Formula; Space group; Method; Remark; Alloy formation enthalpy from the Imma parent compounds LaNiO3 and LaAlO3 [meV/atom]
La2AlNiO6; C2/m; HSE; doubtful: the cell and its end members may not have kept one structure; -44.77